First-principles data

DFT (PBEsol) predicts that NbCo2Ni2Ag [Imm2] has an aggregate shear-wave velocity VS of 3.290 km s⁻¹ and a ΘD (elastic) of 474.7 K.
PET-MAD-S 1.6 (machine-learned potential) gives Sr2La2MgIn3 [R3m] an aggregate shear-wave velocity VS of 1.891 km s⁻¹ and a ΘD (elastic) of 197.5 K.
PET-MAD-S 1.6 (machine-learned potential) predicts that Hg8Zn4Se6Te3S3 [Cm] has an aggregate shear-wave velocity VS of 1.501 km s⁻¹ and a ΘD (elastic) of 166.0 K.
MACE-MPA-0 (machine-learned potential) predicts that CoPtSn8 [C222] has an aggregate shear-wave velocity VS of 1.676 km s⁻¹ and a ΘD (elastic) of 195.4 K.
DFT (PBEsol) predicts that CuZn2P2O8 [P-1] has an aggregate shear-wave velocity VS of 3.098 km s⁻¹ and a ΘD (elastic) of 461.8 K.
EAM (force field) predicts that Fe4PdNi7 [Cmmm] has an aggregate shear-wave velocity VS of 2.430 km s⁻¹ and a ΘD (elastic) of 359.5 K.
MACE-MPA-0 (machine-learned potential) predicts that Zr3Ti3GaBiSb [P-6] has an aggregate shear-wave velocity VS of 2.875 km s⁻¹ and a ΘD (elastic) of 349.2 K.
DFT (PBEsol) gives Hf3VN [Cmcm] an aggregate shear-wave velocity VS of 2.327 km s⁻¹ and a ΘD (elastic) of 307.3 K.